DFT results

TlErZnS$_{3}$ (thallium erbium zinc sulfide) (Cmcm) by r²SCAN → volumetric mass density 6.06 g/cm^3, formation energy ΔE$_{cp}$ relative to the most competing phases 44 meV atom⁻¹
manganese disilicide(310) surface (Cmce) by r²SCAN → surface energy per unit area 1.83 J m-2